{"compound": "titanium nitride (001) deposited on aluminum fluoride (11−20)", "method": "r2SCAN+rVV10", "separation between the metal and substrate slabs [Å]": 2.07}
{"compound": "I-42m Cu2HgSiTe4(110) covered by F-43m ScNiSb(110), fit 2", "method": "r2SCAN+rVV10", "work of separation W_sep [J/m2]": 1.43, "shortest nearest-neighbor distance across the interface [Å]": 2.37, "interfacial dipole [eV]": -1.06}